Calculated properties

1. K5InO2S [P4/mmm]: SCAN+rVV10 formation energy per atom -1.16 eV/atom
2. gold silver tin antimonide AuAg2Sn2Sb [No. 166]: DFT (PBEsol) formation energy per atom 0.19 eV/atom
3. O2 P2 Te1 [No. 139]: r2SCAN meta-GGA formation energy per atom -0.04 eV/atom
4. Cu2 K1 Sb1 Se4 [No. 121]: BEEF-vdW formation energy per atom -0.34 eV/atom
5. titanium zinc carbide Ti3ZnC2 [No. 194]: WC formation energy per atom -0.75 eV/atom
6. Cs4PI [R-3m]: LAK (remark: doubtful: it includes the strain energy of another functional's geometry) formation energy per atom -0.81 eV/atom
7. beryllium cadmium zinc oxide Be2CdZnO4 [No. 156]: MACE-MPA-0 (machine-learned potential) formation energy per atom -1.88 eV/atom
8. CaPbS2 [C2/m]: DFT (PBEsol) formation energy per atom -1.37 eV/atom
9. intermetallic Ta7In [No. 225]: WC (remark: doubtful: it includes the strain energy of another functional's geometry) formation energy per atom 0.19 eV/atom
10. Cd1 Na2 Se4 Si1 [No. 121]: DFT (PBEsol) formation energy per atom -0.76 eV/atom
11. zinc titanium nitride (ZnTiN2) [No. 122]: SG4 formation energy per atom -0.85 eV/atom
12. C40 tantalum disilicide: PET-MAD-S 1.6 (machine-learned potential) formation energy per atom -0.46 eV/atom; vs measured: formation enthalpy -27.9 kcal/mol (298 K)
13. tantalum vanadium boride TaVB4 [No. 191]: r2SCAN meta-GGA formation energy per atom -0.71 eV/atom
14. NaAg2ScCl6 [R3]: r2SCAN meta-GGA formation energy per atom -1.65 eV/atom
15. barium strontium magnesium phosphide BaSrMgP2 [No. 36]: r2SCAN meta-GGA formation energy per atom -1.24 eV/atom
16. BaFeSO [P21/m]: r²SCAN+rVV10 (remark: doubtful: it includes the strain energy of another functional's geometry) formation energy per atom -1.95 eV/atom